compound; space group; case; method; result
AuBiO₂ (0 1 0) surface; P2₁/m; 10.9 Å thick layer; r2SCAN+D3(BJ); calculated band gap 1.71 eV
CoPd₂ (1 0 0) surface; C2/m; 9.7 Å thick layer; HISS; work function 4.48 eV